r²SCAN predicts that ordered Ta0.5Nb0.5 (space group Cmmm) has a resistivity × MFP, worst axis of 4.49 ×10⁻¹⁶ Ω m².

r²SCAN gives Zn2Au2Ag3 (space group Immm) a theoretical band gap including spin-orbit coupling of 0.00 eV.

r²SCAN+U predicts that MnNi2SbO6 (space group P1) has a Curie temperature TC of 54 K, a mean-field ordering temperature of 84 K, a Weiss temperature of -39 K, an energy span of the magnon dispersion of 27 meV, a spin-wave stiffness of 44 meV Å² and an A_exch of 0.67 pJ/m.

r²SCAN gives Pd2Ni2Fe3 (space group Cmmm) a R at λ = 450 nm of 61 %, a R at λ = 550 nm of 63 %, a R at λ = 633 nm of 63 % and a R at λ = 650 nm of 64 %.

r²SCAN predicts that AlPt5Ti (space group P4/mmm) has an interband contribution to ε2 at 0.5 eV of 8.3, an interband contribution to ε2 at 0.75 eV of 9.6, an interband contribution to ε2 at 1 eV of 17, an interband contribution to ε2 at 1.25 eV of 28, an interband contribution to ε2 at 1.5 eV of 33 and an interband contribution to ε2 at 2 eV of 47.

r²SCAN gives sodium yttrium borohydride (NaY(BH4)4) (space group C2221) an average atomic basin volume of sodium from Bader analysis of 10.3 Å^3, an average atomic basin volume of yttrium from Bader analysis of 13.7 Å^3, an average atomic basin volume of boron from Bader analysis of 4.0 Å^3 and an average atomic basin volume of hydrogen from Bader analysis of 11.3 Å^3.

r²SCAN gives PtRbTeO6 (space group P312) an average atomic basin volume of rubidium from Bader analysis of 27.2 Å^3, an average atomic basin volume of platinum from Bader analysis of 12.2 Å^3, an average atomic basin volume of tellurium from Bader analysis of 9.0 Å^3 and an average atomic basin volume of oxygen from Bader analysis of 15.4 Å^3.

r²SCAN gives TbIr4B4 (space group P42/n) (remark: metallic, and in good metals electrons carry most of the heat) a Pugh's ductility index (B/G) of 3.94, a longitudinal sound velocity of 4.88 km s⁻¹, a shear sound velocity of 2.13 km s⁻¹, a vm of 2.40 km s⁻¹, a TD of 306 K and a κph,min of 0.93 W m⁻¹ K⁻¹.